Task: estimate the r²SCAN result for amorphous Al41Ti21B20Si18 oxide (remark: a learned potential made the glass).
Answer: εs 7.62

Task: estimate the r²SCAN result for a-Al₀.₄₁Y₀.₃₈Hf₀.₂₁Ox (remark: a learned potential made the glass).
Answer: εs 14.7

Q: What does r2SCAN with HSE06's shift give for a-Al₀.₅₁B₀.₂₂Ba₀.₁₆Si₀.₁₁Ox (remark: a learned potential made the glass)?
A: The calculated Tauc bandgap Eg is 6.14 eV and the n at 633 nm is 1.603.

Q: What does r2SCAN+D3 give for a-Ge–Te (34 at.% Ge and 66 at.% Te) (remark: a learned potential made the glass)?
A: The calculated band gap excluding tail states is 0.90 eV.

Task: estimate the r2SCAN with HSE06's shift result for a-Ge–Sb–Te (27 at.% Ge, 40 at.% Sb and 33 at.% Te) (remark: a learned potential made the glass).
Answer: n at 1550 nm 5.516

Q: What does r2SCAN+rVV10 give for a-Ge–Sb–Se (9 at.% Ge, 17 at.% Sb and 74 at.% Se) (remark: a learned potential made the glass)?
A: The material density is 4.628 g/cm³, the Young's modulus E is 15.6 GPa, the average coordination number Z is 2.39, the average bond length is 2.493 Å and the per-atom formation energy is -0.0984 eV atom⁻¹.

Task: estimate the r2SCAN with HSE06's shift result for amorphous Ge16Sb9S75 (remark: a learned potential made the glass; this method failed a lab check: Tauc gap, between like materials).
Answer: calculated Tauc bandgap Eg 2.33 eV

Task: estimate the r²SCAN result for a-Hf₀.₅₉Zr₀.₂₉Ta₀.₀₇Si₀.₀₅Ox (remark: a learned potential made the glass).
Answer: εs 18.9

Task: estimate the r²SCAN result for amorphous Zn66In34 oxide (remark: a learned potential made the glass).
Answer: εs 13.5

Task: estimate the r2SCAN with HSE06's shift result for a-Zn₀.₇₁Ga₀.₂₉Ox (remark: a learned potential made the glass).
Answer: n at 633 nm 1.983

Q: What does r2SCAN+rVV10 give for a-In–Ge–Te–S (16 at.% In, 18 at.% Ge, 35 at.% Te and 31 at.% S) (remark: a learned potential made the glass)?
A: The material density is 4.857 g/cm³, the Young's modulus E is 28.0 GPa, the average coordination number Z is 3.05 and the per-atom formation energy is -0.237 eV atom⁻¹.

Task: estimate the r2SCAN with HSE06's shift result for amorphous Al66Mg22Zr12 oxide (remark: a learned potential made the glass).
Answer: calculated Tauc bandgap Eg 5.70 eV and n at 633 nm 1.748